{"formula": "4H-carborundum", "sg": "P6_3mc, hexagonal", "case": "B at an interstitial site (B_i), 4H polytype, +3 charge state, free-carrier scattering neglected, directionally averaged", "xc": "HSE06 (partly with r2SCAN force constants) + T-matrix and Boltzmann transport", "remark": "the same calculation in r2SCAN missed its lab check on dopants that give free carriers; the defect's scattering is probably a little low; from a small supercell, whose images affect the defect strongly", "phononic thermal conductivity at 300 K with 1 × 10¹⁷ defects per cubic centimeter [W/mK]": 471, "phonon thermal conductivity at 300 K and a defect density of 1 × 10¹⁸ cm⁻³ [W/mK]": 468, "k_L (300 K, defect conc. 1e19 cm⁻³) [W/mK]": 440, "lattice contribution to the thermal conductivity at 300 K with 1 × 10²⁰ defects per cm³ [W/mK]": 339, "lattice thermal conductivity κ_L (300 K, 1e21 defects/cm³) [W/mK]": 201}